Calculated properties

monoclinic Hg6SeTe5 (Cm, monoclinic) by PET-OMAD-S (machine-learned potential) → E_form -0.1 eV/atom